First-principles data

| crystal | case | theory | remark | result |
|---|---|---|---|---|
| the reaction Ru(CH3NC(CH3)NCH2)* → Ru* + CH3NC(CH3)NCH2* on Ru(10-15) | - | rev-vdW-DF2 | this method missed its lab check; the barrier may be too low, as DFT didn't follow the whole path | Ea from the adsorbed reactant 0.68 eV |
| CH3N* dissociation to CH2N* + H* on Si-terminated RhSi(011), a MnP-type structure indexed with b < a < c | - | optB88-vdW//rev-vdW-DF2 | the same calculation in rev-vdW-DF2 missed its lab check | Ea from the adsorbed reactant 0.43 eV |
| reaction Al(N(CH3)2)(iPr-amd)* → Al(N(CH3)2)* + iPr-amd* on Al/Ni-terminated NiAl(110) | iPr-amd: N,N'-diisopropylacetamidinate | rev-vdW-DF2 | this method missed its lab check; the saddle has no imaginary mode on a rigid slab; DFT didn't follow the whole path | Ea from the adsorbed reactant 1.44 eV |
| cyclo[CH(SiI2)CHCHCHCH](ads) → Cp(ads) + SiI2(ads) on the Si-terminated (111) surface of C54-TiSi2 | - | RPBE//rev-vdW-DF2 | - | Ea from the adsorbed reactant 0.53 eV |
| the reaction MoOBr2* → MoBr2* + O* on Mo/N-terminated β-Mo2N(001) | - | r2SCAN+rVV10//rev-vdW-DF2 | the same calculation in rev-vdW-DF2 missed its lab check | Ea from the adsorbed reactant 0.81 eV |
| the reaction CHNH2* → NH2* + CH* on Mo(110) | - | optB88-vdW//rev-vdW-DF2 | the same calculation in rev-vdW-DF2 missed its lab check | Ea from the adsorbed reactant 0.59 eV |
| dissociation of adsorbed SiF2I into SiF2* and I* on Si-terminated t-MoSi2(112) (tetragonal) | - | optB88-vdW//rev-vdW-DF2 | the same calculation in rev-vdW-DF2 missed its lab check; further bonds break past the saddle | Ea from the adsorbed reactant 0.68 eV |
| the reaction CH2CCH2* → CH2C* + CH2* on Si-terminated tetragonal WSi2(112) | - | r2SCAN+rVV10//rev-vdW-DF2 | the same calculation in rev-vdW-DF2 missed its lab check; the surface itself rearranges | Ea from the adsorbed reactant 0.58 eV; TS energy vs. gas-phase reactant -1.63 eV |